Calculated properties

According to HSE06 hybrid DFT, Te substituting for S (site 2 of 2) in a sheet of ZrS2I2 (1 in 12) has a CBM depth below vacuum of 4.35 eV.

According to r2SCAN meta-GGA, Cs2K2HgSb2(11-20) surface (R-3m, No. 166) (15.2 Å thick film) has a CBM depth below vacuum of 2.00 eV.

At the HSEsol level, a sheet of ZrSHBr (R3m) (2 layers) (remark: doubtful) shows a CBM depth below vacuum of 5.93 eV.

According to HSE06 hybrid DFT, Cd3HgTe4(11-20) surface (P3m1, No. 156) (11.5 Å thick film) has a CBM depth below vacuum of 3.85 eV.